cubic CsPbBr3 in Pm-3m, -2.4% uniaxial strain along [111], other dimensions held by PBE+D3(BJ) => calculated min. direct gap 1.405 eV
monoclinic HfPt2Se6 in No. 12 by r2SCAN+D3(BJ)-ATM => calculated min. direct gap 0.879 eV
orthorhombic SrHgPBr in No. 25, uniaxial strain ∥ [010]: +2%, transverse dimensions constant by r2SCAN+D3(BJ) => calculated min. direct gap 1.067 eV
monoclinic ordered In0.75Ga0.25N in No. 6 by PBEsol0 => calculated min. direct gap 1.701 eV
orthorhombic MoCr2Ge6 in No. 21 by DFT-PBE (remark: doubtful: the gap is so narrow that the bands may be crossed or inverted) => calculated min. direct gap 0.147 eV
Ge4SSe2Te in Pm, +2% biaxial strain in the (001) plane by LDA+SOC => calculated min. direct gap 0.585 eV
Ga2AlPAs2 in P3m1, -2.4% uniaxial strain along [0001] by PW91 => calculated min. direct gap 0.709 eV
cubic CsPbCl3 in No. 221 by HSE06@PBE => calculated min. direct gap 2.822 eV
β-Si3N4 in No. 176, under +4.5% shear between [11-20] and [1-100] by HSE06@PBE => calculated min. direct gap 6.023 eV [measured: unstrained Si3N4 (c (cubic), Fd-3m): band gap = 4.8 eV]
tetragonal ordered Ge0.5Sn0.5O in No. 99 by PBE0@PBE => calculated min. direct gap 3.269 eV
orthorhombic PbZrO3 in No. 38, under biaxial strain of -3% in the (100) plane by DFT-PBEsol => calculated min. direct gap 2.658 eV
orthorhombic SnGe2SiO8 in No. 71 by HSE06@PBE => calculated min. direct gap 3.818 eV